Calculated properties

At the r2SCAN+rVV10 level, a (110) slab of monoclinic zinc phosphorus trisulfide (C2/m) (S-terminated, with Zn, S, S and P beneath, from the bulk band edges) shows a conduction band minimum below the vacuum level of 3.6 eV.

According to hybrid DFT (HSE06), the (101) surface of CaSeO4 (I41/a) (ending in Ca over O, from the bulk band edges) has a conduction band minimum below the vacuum level of 1.9 eV.